Calculated properties

[r2SCAN-L] ZrCu4Mg in F-43m: atomic volume = 14.5 Å³ per atom
[r²SCAN] PbCdZn2Se4 in P3m1: atomic volume = 27.7 Å³ per atom
[PET-OMat-S (machine-learned potential)] TiNbCo2Cu in Ama2: atomic volume = 13.8 Å³ per atom
[GGA-PBEsol] Ta2TiGe3C6 in P3m1: atomic volume = 12.8 Å³ per atom